(0001)-oriented β-Si3N4 functionalized with OH (6.0 nm⁻²) and NH (6.0 nm⁻²), ordered monolayer of the silanetriol C12H12O3Si (O-H* + R-Si(OH)3 → O-Si(OH)2R* + H2O, R = biphenyl-4-yl), 2-molecule cell, 4 molecules/nm² by rev-vdW-DF2 (remark: the silanes aren't cross-linked) => average number of bonds to the surface 1 per molecule, mean bonding distance between silicon in the molecule and oxygen in the surface 1.65 angstrom